DFT results

| Formula | Case | Functional | Remark | Defect binding energy at the domain wall, where positive values favour binding [eV] |
|---|---|---|---|---|
| paired La_Hf and V_O at the 180° DW on (010) in o-HfO$_{2}$ (Pca2_1) | X$_{2}$^- mode changes sign across the DW, polar layers unshifted (locally Pbca), q = +1, pair at (0, 0, 0) and (-0.25, -0.25, -0.25) in the nonpolar reference cell, O_3c site, 1 pair/53 Å² of DW | PBEsol on r2SCAN+rVV10 geometries | not checked against measurements; the defect changes its form as the wall passes; a layer can be half reversed, so the wall's places are only nominal; uncorrected for its images' field, which can attract the wall | -0.019 |